Relaxed structures from a DFT study of these cases:
- an O vacancy with added 2 H near the interface of amorphous SiO2 on amorphous InGaZnO4 (model 2)
- an O vacancy near the interface of amorphous SiO2 on amorphous InGaZnO4 (model 2)

They can include metastable forms and reference structures, such as a clean host or a free molecule. Learned potentials proposed many of the starting structures, and made any amorphous part.

A periodic cell (Ga20In20O149Si35Zn20, charge +2), relaxed in r2SCAN:
244
Lattice="11 0 0 0 11 0 0 0 26.7144" pbc="T T T"
O 4.573 3.197 0.022
Zn 8.763 1.325 0.1
O 1.183 6.983 0.144
O 3.586 9.033 0.116
O 6.756 1.437 0.284
In 10.69 9.129 0.335
Zn 10.762 3.428 0.545
O 7.074 3.949 0.586
O 6.552 9.532 0.741
O 6.589 6.902 0.757
Ga 2.56 10.379 0.891
O 9.39 10.684 0.932
Zn 2.744 7.667 1.247
Zn 5.653 0.2 1.251
O 3.793 0.528 1.492
Zn 2.781 2.194 1.593
O 9.393 2.499 1.624
Zn 0.072 6.073 1.598
O 3.861 6.216 1.655
O 1.32 9.259 1.737
O 9.111 5.596 1.835
O 0.993 4.314 1.853
O 9.618 8.192 2.036
Zn 10.242 0.823 2.326
In 8.062 9.675 2.301
O 1.104 1.373 2.503
In 5.605 6.761 2.605
In 8.081 3.745 2.686
O 3.358 3.239 3.06
In 2.833 5.246 3.127
Ga 8.726 6.91 3.131
O 3.457 8.812 3.124
O 1.115 6.804 3.207
O 6.24 10.71 3.226
O 7.184 8.015 3.392
O 6.861 5.305 3.514
O 8.917 0.084 3.643
O 6.715 2.41 3.573
In 0.58 3.198 3.597
Ga 1.605 8.627 3.556
Ga 4.611 10.057 3.831
Zn 4.839 2.474 3.98
O 9.716 3.918 4.101
Zn 1.82 0.692 4.245
O 3.764 0.626 4.408
O 4.446 6.28 4.417
Ga 7.352 0.948 4.489
O 0.863 9.968 4.609
O 1.812 4.623 4.95
O 9.373 6.849 4.867
O 0.467 1.832 5.21
Ga 6.021 5.193 5.194
Zn 10.078 0.064 5.315
In 0.4 6.266 5.254
Zn 6.926 8.517 5.346
O 5.012 9.06 5.388
O 1.926 7.801 5.508
O 4.834 3.783 5.633
Ga 3.822 7.617 5.635
O 8.659 1.343 5.869
In 9.554 3.192 6.049
O 6.189 1.004 6.064
O 6.72 6.7 6.145
Ga 3.046 3.895 6.221
O 7.613 4.277 6.214
O 8.324 9.539 6.189
Ga 8.522 5.983 6.415
In 4.212 0.484 6.505
Ga 1.222 9.464 6.498
O 2.757 2.086 6.666
O 10.286 5.209 6.673
O 0.137 10.916 7.018
Zn 6.439 2.901 7.096
O 2.91 9.926 7.052
O 3.989 6.658 7.176
Zn 7.78 0.259 7.345
Ga 0.96 1.554 7.28
O 10.987 8.348 7.492
Ga 9.145 8.723 7.616
O 10.681 2.821 7.788
O 2.47 4.445 7.886
Zn 5.78 6.893 7.978
O 8.68 6.955 8.073
Zn 0.302 4.542 8.332
O 4.676 0.494 8.521
O 7.555 1.868 8.517
O 5.209 3.209 8.57
Ga 2.78 6.226 8.564
Zn 3.282 2.626 8.796
O 5.623 8.566 8.904
O 8.39 9.876 8.858
O 1.748 1.44 9.037
O 6.617 5.446 8.987
In 3.822 9.66 9.02
O 0.918 6.109 9.171
Ga 0.661 7.911 9.202
O 2.489 8.075 9.188
Ga 8.255 5.897 9.608
Ga 8.652 2.614 9.809
In 5.774 1.506 9.92
O 4.04 5.95 9.908
Ga 5.286 4.531 9.972
O 9.253 4.384 10.079
O 9.958 1.404 10.18
Zn 9.624 10.544 10.209
In 6.956 8.964 10.407
Ga 0.707 1.877 10.458
O 10.982 9.063 10.489
O 4.021 3.106 10.665
O 3.375 10.469 10.902
O 1.026 3.638 10.954
O 8.123 7.12 10.991
O 7.396 2.23 11.19
O 6.012 10.769 11.174
Ga 3.937 6.977 11.437
Ga 2.725 3.867 11.679
O 5.947 4.871 11.707
O 8.521 9.775 11.695
In 1.564 9.949 11.682
Zn 10.513 4.634 11.779
O 5.501 7.948 11.922
O 0.914 0.943 12.029
O 2.818 8.194 12.245
O 10.886 6.42 12.269
In 9.699 8.098 12.255
O 3.007 5.61 12.353
In 7.416 0.442 12.588
In 4.4 9.816 12.637
Zn 6.866 3.472 12.666
In 6.872 6.417 12.753
Zn 1.484 6.975 13.136
O 0.415 8.948 13.344
O 2.707 3.255 13.401
O 8.132 4.744 13.508
O 6.129 2.01 13.602
O 10.403 3.527 13.568
O 2.513 10.448 13.732
O 9.001 0.734 13.797
In 0.953 2.06 13.788
O 8.321 7.525 13.812
O 5.734 10.586 14.046
In 3.491 4.971 14.313
O 5.313 6.17 14.317
Si 1.227 9.837 14.477
Si 9.217 4.095 14.56
Si 5.625 1.047 14.802
O 0.21 0.046 14.902
O 2.174 6.48 15.034
Si 9.562 10.986 15.082
O 4.134 1.395 15.312
Si 8.224 8.093 15.337
O 8.999 9.493 15.268
O 8.359 3.008 15.4
Si 5.339 7.164 15.628
O 4.072 8.172 15.584
O 1.619 2.432 15.658
O 9.858 5.044 15.734
O 6.637 8.096 15.679
O 1.53 8.938 15.771
Si 2.563 7.729 16.03
O 6.645 1.139 16.065
Si 3.12 2.335 16.134
O 3.889 3.891 16.143
O 9.249 0.769 16.451
Si 8.05 1.845 16.477
O 8.889 7.253 16.523
O 5.144 6.128 16.867
Si 9.385 5.828 17.086
Si 4.673 4.679 17.402
O 2.576 7.451 17.605
O 3.089 1.907 17.671
O 5.92 3.806 17.857
O 8.199 5.056 17.874
O 8.048 2.413 17.984
O 10.523 6.138 18.189
O 0.684 0.745 18.429
Si 7.41 3.793 18.504
O 3.627 4.811 18.596
Si 1.952 1.738 18.795
O 1.341 3.165 19.241
Si 2.575 7.883 19.168
O 9.812 9.741 19.322
O 2.974 9.427 19.42
Si 10.816 0.01 19.599
Si 10.845 6.529 19.736
O 1.125 7.505 19.749
O 2.836 1.058 19.975
O 3.644 7.008 19.993
O 7.361 3.794 20.115
Si 3.78 5.413 20.103
O 9.899 1.099 20.401
O 0.11 5.132 20.534
O 9.703 7.4 20.507
Si 2.539 10.563 20.503
Si 1.237 3.969 20.64
O 0.943 10.448 20.638
O 5.236 5.16 20.672
Si 9.286 8.956 20.684
O 2.644 4.7 20.992
O 7.703 8.988 21.091
Si 6.489 4.424 21.331
Si 9.377 0.569 21.848
O 0.976 2.842 21.773
O 9.823 9.961 21.913
O 3.219 10.426 21.937
O 7.761 0.493 22.004
O 7.358 5.54 22.088
O 5.907 3.295 22.336
Si 7.256 9.963 22.335
O 5.668 9.831 22.443
O 10.004 1.541 22.975
Si 4.382 10.604 23.013
Si 0.437 2.277 23.167
O 4.818 1.116 23.356
O 9.514 4.898 23.39
Si 8.193 5.856 23.421
O 8.852 7.349 23.443
Si 5.258 2.637 23.641
O 7.865 9.672 23.834
O 1.338 1.208 24.02
O 3.877 3.355 24.191
O 0.482 3.519 24.205
O 0.742 6.082 24.398
O 3.827 9.903 24.367
Si 10.666 4.868 24.492
Si 8.864 8.578 24.491
O 7.333 5.592 24.738
O 6.332 2.786 24.858
O 2.987 7.382 24.915
O 10.288 9.036 25.056
O 5.513 8.16 25.349
Si 3.963 8.615 25.302
Si 1.885 6.35 25.498
Si 1.079 1.267 25.625
Si 3.33 3.514 25.695
O 2.62 4.941 25.901
O 8.12 8.051 25.892
O 10.082 4.852 26.032
O 10.634 1.822 26.093
O 2.246 2.352 26.245
O 1.341 10.84 26.329
Si 6.185 2.88 26.475
Si 6.619 8.22 26.517
In 8.114 5.623 26.603

A periodic cell (Ga20H2In20O149Si35Zn20, charge +4), relaxed in r2SCAN:
246
Lattice="11 0 0 0 11 0 0 0 26.7144" pbc="T T T"
O 4.567 3.244 0.034
Zn 8.763 1.399 0.078
O 1.168 7.035 0.113
O 3.617 9.073 0.112
O 6.763 1.504 0.302
In 10.699 9.205 0.297
Zn 10.764 3.495 0.529
O 7.072 4.014 0.579
O 6.603 6.962 0.728
O 6.556 9.589 0.721
Ga 2.584 10.417 0.856
O 9.392 10.756 0.912
Zn 5.652 0.248 1.207
Zn 2.725 7.702 1.195
O 3.797 0.532 1.57
Zn 2.79 2.226 1.588
O 9.393 2.576 1.623
Zn 0.07 6.134 1.562
O 3.851 6.275 1.624
O 1.346 9.302 1.712
O 9.112 5.665 1.828
O 0.986 4.382 1.86
O 9.648 8.283 2.014
Zn 10.231 0.892 2.295
In 8.067 9.749 2.265
O 1.087 1.441 2.523
In 5.611 6.799 2.549
In 8.065 3.812 2.672
O 3.358 3.29 3.04
In 2.812 5.287 3.074
Ga 8.761 7.009 3.086
O 1.12 6.87 3.204
O 3.46 8.85 3.201
O 6.242 10.786 3.228
O 7.193 8.075 3.345
O 6.806 5.329 3.486
Ga 1.596 8.687 3.513
O 8.917 0.153 3.638
O 6.703 2.491 3.609
In 0.546 3.253 3.591
Ga 4.582 10.18 3.781
Zn 4.832 2.58 3.985
O 9.693 3.965 4.118
Zn 1.793 0.742 4.231
O 3.728 0.72 4.447
O 4.43 6.352 4.372
Ga 7.346 1.01 4.472
O 0.868 10.001 4.609
O 9.408 6.929 4.821
O 1.783 4.655 4.909
Ga 5.962 5.269 5.154
In 0.423 6.321 5.232
Zn 10.076 0.15 5.29
O 0.494 1.897 5.264
Zn 6.893 8.618 5.254
O 4.998 9.229 5.397
Ga 3.859 7.726 5.537
O 1.953 7.832 5.573
O 4.761 3.889 5.662
O 8.647 1.417 5.87
O 6.747 6.78 6.013
O 6.168 1.092 6.088
In 9.531 3.267 6.069
Ga 2.963 3.986 6.241
O 7.591 4.343 6.212
O 8.244 9.657 6.172
Ga 8.514 6.055 6.307
In 4.212 0.482 6.491
Ga 1.197 9.486 6.476
O 10.263 5.298 6.662
O 2.754 2.22 6.827
Zn 6.422 2.954 7.04
O 0.101 10.939 7.01
O 4.267 6.843 7.115
O 2.865 9.966 7.115
Zn 7.759 0.321 7.308
Ga 0.895 1.605 7.29
O 10.925 8.357 7.421
Ga 9.092 8.794 7.534
O 2.197 4.893 7.737
O 10.65 2.901 7.846
Zn 6.113 6.95 7.933
O 8.516 7.074 7.96
Zn 0.254 4.694 8.305
Ga 3.097 6.351 8.392
O 5.234 3.277 8.527
O 4.573 0.528 8.562
O 7.526 1.827 8.576
Zn 3.379 2.304 8.81
O 8.399 9.87 8.885
O 1.671 1.366 9.045
O 5.606 8.537 8.951
In 3.795 9.565 8.96
O 6.839 5.513 9.083
Ga 0.447 7.806 9.114
O 2.282 7.853 9.114
O 10.715 6.179 9.527
Ga 8.616 5.945 9.575
In 5.786 1.466 9.937
Ga 8.614 2.551 9.869
Ga 5.444 4.559 9.872
O 4.07 5.876 9.89
Zn 9.636 10.525 10.215
O 9.937 1.385 10.342
O 9.128 4.255 10.335
In 7.01 8.938 10.387
Ga 0.71 1.816 10.493
O 10.958 8.993 10.506
O 4.051 2.929 10.599
O 3.4 10.297 10.863
O 8.223 7.121 11.011
O 1.05 3.539 11.109
H 0.105 6.243 11.178
O 6.019 10.706 11.203
O 7.333 2.178 11.26
Ga 4.048 6.801 11.495
Ga 2.826 3.758 11.63
In 1.6 9.753 11.607
O 5.814 4.87 11.714
O 8.534 9.789 11.743
Zn 10.372 4.283 11.871
O 5.573 7.858 11.914
O 1.033 0.771 11.989
O 10.95 6.236 12.17
O 2.906 8.075 12.258
In 9.696 8.104 12.256
O 2.977 5.495 12.361
In 7.428 0.424 12.62
In 4.511 9.684 12.566
Zn 6.649 3.422 12.665
In 6.942 6.362 12.708
Zn 1.596 6.858 13.187
O 3.143 3.062 13.302
O 0.476 8.74 13.322
H 9.793 2.329 13.578
O 7.969 4.674 13.57
In 1.841 1.474 13.739
O 6.167 1.929 13.708
O 10.103 3.29 13.656
O 9.085 0.842 13.784
O 8.45 7.403 13.818
O 2.477 10.376 13.778
O 5.721 10.502 14.055
In 3.608 4.839 14.307
O 5.338 6.112 14.263
Si 1.19 9.658 14.497
Si 8.983 4.062 14.686
Si 5.636 0.932 14.87
O 0.213 10.88 14.91
O 2.239 6.324 15.046
O 8.912 9.53 15.125
Si 9.58 10.999 15.066
Si 8.253 8.072 15.302
O 4.131 1.29 15.366
O 1.752 2.427 15.507
O 8.171 2.985 15.537
O 4.086 8.084 15.543
Si 5.372 7.099 15.581
O 6.657 8.047 15.567
O 9.767 5.039 15.712
O 1.524 8.75 15.754
Si 2.611 7.592 16.048
O 6.636 0.978 16.15
Si 3.182 2.319 16.199
O 3.981 3.829 16.171
O 9.262 0.762 16.439
O 8.908 7.284 16.53
Si 7.999 1.758 16.586
O 5.228 6.071 16.827
Si 9.366 5.839 17.109
Si 4.732 4.659 17.44
O 2.655 7.394 17.623
O 3.048 1.905 17.71
O 5.947 3.764 17.923
O 8.206 5.013 17.872
O 8.039 2.338 18.079
O 10.523 6.133 18.181
O 0.659 0.749 18.43
Si 7.441 3.759 18.567
O 3.644 4.836 18.581
Si 1.91 1.737 18.841
O 1.318 3.179 19.247
Si 2.599 7.879 19.182
O 9.769 9.758 19.313
O 2.997 9.426 19.411
Si 10.8 -0.001 19.606
Si 10.848 6.55 19.734
O 1.122 7.529 19.701
O 2.8 1.055 20.005
O 3.638 7.003 20.036
Si 3.795 5.409 20.109
O 7.424 3.808 20.169
O 9.92 1.112 20.413
O 0.131 5.165 20.538
O 9.699 7.417 20.49
Si 2.529 10.543 20.509
O 5.269 5.149 20.617
O 0.934 10.396 20.607
Si 1.237 3.985 20.651
Si 9.263 8.968 20.686
O 2.667 4.677 20.987
O 7.684 8.998 21.095
Si 6.509 4.458 21.349
O 0.96 2.862 21.777
Si 9.372 0.585 21.852
O 9.813 9.974 21.907
O 3.196 10.418 21.947
O 7.753 0.517 21.978
O 7.348 5.608 22.083
Si 7.239 9.994 22.325
O 5.91 3.345 22.352
O 5.651 9.87 22.436
O 9.994 1.554 22.985
Si 4.367 10.642 23.008
Si 0.42 2.304 23.173
O 4.793 1.162 23.331
O 9.505 4.944 23.38
Si 8.194 5.916 23.412
O 8.87 7.401 23.433
Si 5.246 2.674 23.642
O 7.853 9.717 23.825
O 1.337 1.249 24.027
O 3.87 3.397 24.198
O 0.463 3.552 24.204
O 0.75 6.118 24.366
O 3.825 9.96 24.379
Si 10.664 4.915 24.473
Si 8.875 8.639 24.47
O 7.328 5.654 24.726
O 6.32 2.817 24.863
O 2.998 7.423 24.914
O 10.298 9.117 25.024
O 5.53 8.213 25.322
Si 3.978 8.657 25.286
Si 1.884 6.391 25.473
Si 1.079 1.318 25.627
Si 3.328 3.561 25.7
O 2.605 4.983 25.904
O 8.144 8.115 25.883
O 10.09 4.916 26.022
O 10.64 1.874 26.107
O 2.252 2.389 26.262
O 1.341 10.889 26.334
Si 6.181 2.939 26.476
Si 6.636 8.279 26.488
In 8.122 5.677 26.579

A periodic cell (Ga20H2In20O149Si35Zn20, charge +4), relaxed in r2SCAN:
246
Lattice="11 0 0 0 11 0 0 0 26.7144" pbc="T T T"
Zn 8.761 1.37 0.076
O 4.548 3.224 0.056
O 1.169 7.027 0.115
O 3.607 9.044 0.107
O 6.76 1.494 0.321
In 10.691 9.162 0.305
Zn 10.771 3.459 0.504
O 7.054 4.007 0.607
O 6.551 9.57 0.717
O 6.607 6.948 0.754
Ga 2.569 10.393 0.84
O 9.386 10.722 0.901
Zn 5.643 0.22 1.196
Zn 2.728 7.681 1.21
O 3.793 0.505 1.537
Zn 0.057 6.098 1.537
Zn 2.792 2.192 1.572
O 9.412 2.547 1.622
O 3.862 6.248 1.631
O 1.335 9.287 1.714
O 0.997 4.351 1.833
O 9.11 5.641 1.819
O 9.617 8.245 2.022
Zn 10.243 0.844 2.278
In 8.059 9.719 2.264
O 1.099 1.401 2.486
In 5.594 6.804 2.58
In 8.074 3.794 2.656
O 3.372 3.242 3.035
In 2.812 5.236 3.046
Ga 8.707 6.966 3.09
O 1.113 6.839 3.156
O 3.467 8.797 3.172
O 6.243 10.759 3.22
O 7.164 8.072 3.375
In 0.535 3.21 3.546
O 6.856 5.355 3.498
Ga 1.592 8.662 3.515
O 8.919 0.121 3.62
O 6.732 2.47 3.605
Ga 4.599 10.11 3.774
Zn 4.855 2.506 3.942
O 9.711 3.991 4.09
Zn 1.827 0.734 4.208
O 3.76 0.659 4.415
O 4.431 6.312 4.417
Ga 7.353 0.971 4.459
O 0.879 10.007 4.589
O 9.362 6.916 4.829
O 1.795 4.616 4.87
In 0.384 6.264 5.129
O 0.477 1.863 5.201
Ga 5.997 5.246 5.159
Zn 10.09 0.119 5.258
Zn 6.913 8.597 5.306
O 4.981 9.163 5.402
O 1.886 7.829 5.496
O 4.831 3.818 5.617
Ga 3.792 7.683 5.56
O 8.656 1.386 5.843
In 9.517 3.245 6.019
O 6.195 1.02 6.084
Ga 3.023 3.878 6.136
O 6.704 6.768 6.101
O 7.604 4.344 6.216
O 8.335 9.578 6.184
Ga 8.511 6.054 6.346
In 4.233 0.412 6.475
Ga 1.205 9.483 6.46
O 10.281 5.281 6.61
O 2.775 2.098 6.689
Zn 6.406 2.924 7.006
O 0.105 10.925 6.986
O 2.86 9.928 7.142
Ga 0.931 1.575 7.234
O 3.955 6.866 7.205
Zn 7.811 0.313 7.306
O 0.049 8.386 7.579
Ga 9.195 8.783 7.588
O 2.366 4.588 7.718
O 10.658 2.854 7.753
Zn 5.787 7.046 7.876
O 8.662 7.03 8.016
Zn 0.37 4.601 8.095
O 4.58 0.61 8.55
O 7.566 1.916 8.525
O 5.22 3.266 8.507
Ga 2.823 6.207 8.508
Zn 3.383 2.404 8.749
O 5.612 8.732 8.791
O 8.436 9.941 8.842
O 1.715 1.438 9.006
O 6.51 5.612 8.978
In 3.78 9.725 9.044
O 0.817 6.105 9.283
Ga 0.691 7.939 9.263
Ga 8.184 5.988 9.518
O 2.566 7.979 9.524
Ga 8.689 2.693 9.778
In 5.844 1.579 9.884
Ga 5.291 4.547 9.918
O 9.23 4.502 9.927
O 3.912 5.817 9.95
O 9.97 1.474 10.184
Zn 9.645 10.615 10.198
In 6.965 9.095 10.269
Ga 0.723 1.94 10.429
O 10.956 9.088 10.518
O 4.127 3.08 10.653
O 1.135 3.683 10.883
Zn 10.911 5.169 10.909
O 8.039 7.225 10.919
O 3.278 10.512 10.919
O 5.994 10.834 11.136
O 7.472 2.263 11.226
Ga 3.576 7.152 11.235
Ga 2.828 3.956 11.586
O 6.106 4.847 11.659
O 5.274 8.047 11.675
O 8.494 9.823 11.691
In 1.474 9.988 11.752
O 0.877 0.985 11.995
In 9.63 8.127 12.235
O 2.911 5.705 12.33
O 10.859 6.473 12.263
O 2.732 8.321 12.424
In 6.558 6.639 12.513
In 7.397 0.466 12.583
In 4.378 9.867 12.56
Zn 6.911 3.494 12.696
O 2.899 3.259 13.282
Zn 1.422 7.003 13.252
O 0.319 8.985 13.395
O 6.275 2.038 13.722
H 8.65 5.4 13.749
O 8.258 7.176 13.713
In 1.464 1.784 13.807
O 8.454 4.443 13.842
H 9.792 1.821 13.892
O 2.277 10.675 13.852
O 8.893 0.551 13.977
O 5.654 10.624 13.982
O 10.349 2.657 14.073
O 5.3 6.174 14.243
In 3.473 4.973 14.295
Si 1.089 9.833 14.586
Si 5.584 1.048 14.817
Si 9.384 3.636 14.989
O 2.166 6.437 15.076
O 4.08 1.456 15.226
O 9.068 9.148 15.17
Si 9.438 10.723 15.247
O 0.059 10.929 15.181
Si 8.216 7.792 15.257
O 1.733 2.638 15.609
Si 5.352 7.144 15.584
O 4.083 8.14 15.559
O 6.659 8.069 15.565
O 8.314 2.751 15.764
O 1.544 8.873 15.77
O 10.141 4.66 15.971
O 4.027 3.92 16.145
Si 2.592 7.694 16.062
O 6.441 0.994 16.186
Si 3.195 2.427 16.177
O 8.772 6.773 16.345
O 8.932 0.326 16.645
Si 7.863 1.528 16.741
O 5.266 6.128 16.831
Si 9.497 5.586 17.186
Si 4.789 4.702 17.425
O 2.642 7.455 17.632
O 3.117 1.917 17.672
O 6.026 3.83 17.899
O 8.455 4.708 18.03
O 7.857 2.092 18.238
O 10.543 6.247 18.199
O 0.698 0.778 18.419
O 3.699 4.854 18.57
Si 7.451 3.603 18.652
Si 1.97 1.759 18.804
O 1.372 3.199 19.224
Si 2.63 7.911 19.198
O 9.829 9.765 19.321
O 3.026 9.456 19.427
Si 10.837 0.031 19.599
Si 10.886 6.584 19.768
O 1.174 7.544 19.763
O 2.855 1.084 19.976
O 3.696 7.03 20.011
Si 3.829 5.433 20.096
O 7.382 3.696 20.244
O 9.929 1.132 20.392
O 0.146 5.164 20.518
O 9.744 7.441 20.538
Si 2.565 10.587 20.51
Si 1.271 3.998 20.631
O 5.291 5.157 20.627
O 0.97 10.46 20.618
Si 9.306 8.995 20.698
O 2.686 4.718 20.967
O 7.722 9.023 21.09
Si 6.494 4.433 21.383
Si 9.389 0.614 21.839
O 1.002 2.877 21.764
O 9.845 10.009 21.913
O 7.772 0.533 21.986
O 3.224 10.463 21.95
O 7.358 5.58 22.09
Si 7.264 10.007 22.326
O 5.864 3.349 22.392
O 5.675 9.876 22.432
O 10.011 1.593 22.961
Si 4.392 10.634 23.022
Si 0.449 2.316 23.156
O 4.817 1.141 23.394
O 9.513 4.93 23.382
Si 8.199 5.898 23.417
O 8.86 7.387 23.435
Si 5.233 2.665 23.683
O 7.871 9.716 23.826
O 1.345 1.243 24.01
O 3.849 3.378 24.221
O 0.489 3.554 24.2
O 0.747 6.116 24.37
O 3.836 9.922 24.369
Si 10.671 4.904 24.474
Si 8.874 8.622 24.474
O 7.333 5.63 24.731
O 6.312 2.828 24.895
O 3.003 7.393 24.908
O 10.301 9.082 25.031
O 5.53 8.175 25.331
Si 3.98 8.625 25.286
Si 1.881 6.379 25.477
Si 1.07 1.292 25.609
Si 3.307 3.544 25.72
O 2.59 4.968 25.924
O 8.139 8.094 25.885
O 10.094 4.897 26.022
O 10.625 1.846 26.078
O 2.231 2.37 26.263
O 1.334 10.862 26.312
Si 6.167 2.928 26.505
Si 6.633 8.253 26.496
In 8.117 5.658 26.584

A periodic cell (Ga20H2In20O149Si35Zn20, charge +4), relaxed in r2SCAN:
246
Lattice="11 0 0 0 11 0 0 0 26.7144" pbc="T T T"
Zn 8.752 1.387 0.075
O 4.549 3.232 0.051
O 1.154 7.035 0.112
O 3.617 9.058 0.117
O 6.753 1.499 0.303
In 10.688 9.19 0.294
Zn 10.76 3.478 0.523
O 7.055 4.011 0.584
O 6.612 6.953 0.727
O 6.558 9.583 0.709
Ga 2.576 10.404 0.845
O 9.385 10.746 0.91
Zn 5.646 0.235 1.201
Zn 2.704 7.697 1.203
O 3.791 0.504 1.579
Zn 2.777 2.197 1.599
O 9.386 2.566 1.619
Zn 0.053 6.12 1.55
O 3.84 6.271 1.611
O 1.342 9.293 1.712
O 9.101 5.656 1.818
O 0.973 4.371 1.857
O 9.634 8.275 2.01
Zn 10.219 0.88 2.296
In 8.058 9.745 2.264
O 1.076 1.426 2.518
In 5.6 6.79 2.536
In 8.053 3.804 2.663
O 3.357 3.28 3.027
In 2.799 5.27 3.052
Ga 8.735 6.999 3.072
O 1.107 6.864 3.186
O 3.438 8.828 3.247
O 6.228 10.781 3.222
O 7.173 8.075 3.335
O 6.807 5.332 3.479
Ga 1.565 8.682 3.516
O 8.899 0.152 3.639
O 6.698 2.485 3.608
In 0.524 3.239 3.584
Ga 4.565 10.181 3.773
Zn 4.826 2.569 3.974
O 9.674 3.963 4.113
Zn 1.774 0.731 4.236
O 3.711 0.716 4.439
O 4.418 6.345 4.353
Ga 7.33 1.004 4.477
O 0.835 9.995 4.61
O 9.386 6.934 4.805
O 1.766 4.64 4.885
Ga 5.946 5.272 5.141
O 0.463 1.877 5.245
In 0.401 6.309 5.196
Zn 6.882 8.63 5.243
Zn 10.052 0.14 5.298
O 4.986 9.238 5.396
Ga 3.83 7.738 5.49
O 4.753 3.882 5.635
O 1.917 7.825 5.566
O 8.624 1.408 5.883
O 6.732 6.788 5.997
O 6.149 1.089 6.091
In 9.498 3.263 6.06
Ga 2.957 3.965 6.212
O 7.567 4.348 6.216
O 8.239 9.654 6.168
Ga 8.491 6.063 6.291
In 4.195 0.471 6.484
Ga 1.164 9.475 6.48
O 10.233 5.31 6.63
O 2.735 2.2 6.792
Zn 6.368 2.97 7.042
O 0.083 10.937 7.018
O 4.239 6.85 7.071
O 2.835 9.966 7.106
Zn 7.726 0.344 7.326
Ga 0.891 1.6 7.279
O 10.9 8.356 7.454
Ga 9.071 8.801 7.546
O 2.198 4.893 7.688
O 10.66 2.916 7.803
Zn 6.056 6.977 7.895
O 8.473 7.075 7.971
Zn 0.274 4.707 8.208
Ga 3.09 6.344 8.357
O 5.107 3.298 8.473
O 4.559 0.526 8.559
O 7.467 1.89 8.592
Zn 3.367 2.3 8.816
O 8.334 9.895 8.869
O 1.668 1.392 9.049
O 6.72 5.515 9.046
O 5.548 8.537 8.95
In 3.737 9.579 8.966
Ga 0.459 7.812 9.146
O 2.288 7.838 9.103
Ga 8.465 5.94 9.543
O 10.717 6.165 9.483
Ga 8.572 2.596 9.907
Ga 5.356 4.531 9.862
O 4.019 5.876 9.892
In 5.767 1.442 9.952
O 9.917 1.415 10.225
Zn 9.591 10.564 10.176
O 9.082 4.323 10.312
In 6.935 8.966 10.384
Ga 0.661 1.919 10.457
O 10.963 9.071 10.46
O 4.156 2.955 10.682
O 3.353 10.331 10.848
O 1.158 3.675 10.852
O 8.143 7.1 11.041
Zn 10.816 5.026 11.169
O 5.97 10.707 11.23
O 7.328 2.134 11.287
Ga 3.88 6.902 11.432
Ga 2.841 3.756 11.653
O 5.929 4.808 11.679
O 8.499 9.734 11.706
In 1.532 9.964 11.655
O 5.457 7.887 11.911
O 0.955 0.962 12.005
In 9.779 8.13 12.12
O 2.759 8.121 12.226
O 3.015 5.516 12.361
O 10.784 6.354 12.53
Zn 6.484 3.324 12.644
In 6.804 6.399 12.625
In 4.376 9.755 12.625
In 7.389 0.371 12.653
H 8.796 4.325 12.704
Zn 1.491 6.919 13.213
O 0.408 8.946 13.309
O 2.842 3.121 13.363
O 8.28 4.457 13.52
O 2.502 10.443 13.698
In 1.103 1.931 13.846
O 6.168 1.926 13.772
O 8.956 0.579 13.885
O 10.482 3.216 13.854
H 9.212 6.444 13.991
O 8.533 7.154 13.974
O 5.706 10.492 14.059
In 3.488 4.849 14.336
O 5.398 6.046 14.251
Si 1.243 9.785 14.463
Si 9.336 3.799 14.773
Si 5.617 0.903 14.906
O 0.231 10.973 14.955
O 2.216 6.379 15.06
Si 9.585 10.86 15.142
O 9.114 9.3 15.255
O 4.136 1.263 15.409
Si 5.405 7.067 15.547
O 6.687 8.045 15.478
Si 8.288 7.966 15.482
O 4.133 8.06 15.487
O 8.327 2.877 15.61
O 1.731 2.464 15.687
O 1.586 8.838 15.701
O 9.811 4.994 15.784
Si 2.636 7.657 16.02
O 4.031 3.821 16.143
O 6.64 0.923 16.163
Si 3.203 2.296 16.22
O 9.232 0.572 16.536
Si 8.021 1.639 16.625
O 8.763 7.103 16.711
O 5.303 6.062 16.808
Si 9.409 5.696 17.222
Si 4.787 4.641 17.411
O 2.697 7.473 17.596
O 3.153 1.927 17.759
O 5.996 3.745 17.91
O 8.343 4.818 18.025
O 7.998 2.18 18.133
O 10.591 6.111 18.22
O 0.72 0.771 18.431
O 3.693 4.856 18.542
Si 7.45 3.612 18.63
Si 1.975 1.76 18.85
Si 2.652 7.911 19.168
O 1.364 3.198 19.258
O 9.813 9.771 19.303
O 3.045 9.456 19.415
Si 10.844 0.017 19.592
O 1.185 7.54 19.701
Si 10.914 6.56 19.766
O 2.829 1.077 20.044
O 3.703 7.023 19.993
Si 3.853 5.428 20.069
O 7.387 3.65 20.229
O 9.958 1.125 20.398
O 9.758 7.436 20.5
Si 2.559 10.558 20.519
O 0.198 5.186 20.585
O 5.332 5.163 20.564
O 0.965 10.401 20.6
Si 1.304 4.001 20.664
Si 9.308 8.986 20.68
O 2.739 4.697 20.967
O 7.724 9.012 21.08
Si 6.504 4.42 21.356
Si 9.405 0.602 21.837
O 1.034 2.882 21.797
O 9.848 9.992 21.902
O 7.787 0.527 21.973
O 3.212 10.402 21.961
O 7.38 5.558 22.065
Si 7.269 10.003 22.312
O 5.832 3.37 22.374
O 5.68 9.885 22.426
O 10.027 1.578 22.963
Si 4.387 10.63 23.015
Si 0.457 2.312 23.172
O 4.79 1.153 23.352
O 9.521 4.924 23.38
Si 8.207 5.891 23.4
O 8.87 7.382 23.421
Si 5.21 2.671 23.663
O 7.875 9.711 23.811
O 1.35 1.242 24.033
O 3.829 3.377 24.222
O 0.487 3.547 24.221
O 0.752 6.115 24.367
O 3.847 9.941 24.382
Si 10.675 4.905 24.477
Si 8.883 8.62 24.458
O 7.335 5.632 24.712
O 6.294 2.824 24.873
O 2.999 7.408 24.92
O 10.306 9.091 25.019
O 5.532 8.187 25.324
Si 3.984 8.638 25.292
Si 1.878 6.386 25.48
Si 1.068 1.306 25.628
Si 3.302 3.551 25.726
O 2.586 4.976 25.929
O 8.146 8.101 25.871
O 10.093 4.907 26.023
O 10.624 1.858 26.097
O 2.23 2.376 26.286
O 1.329 10.873 26.33
Si 6.163 2.934 26.485
Si 6.642 8.268 26.483
In 8.118 5.662 26.568
